Calculated properties

| crystal | space group | system | method | remark | heat of formation [eV atom⁻¹] |
|---|---|---|---|---|---|
| ordered Sr0.5Ca0.5GeO3 | #51 | 2 + 2 superlattice | DFT (r2SCAN) | - | -2.4 |
| Pt4CoNi | P4/mmm | 1 + 1 superlattice | hybrid DFT (HSE06) | doubtful: it includes the strain energy of another functional's geometry | -0.3 |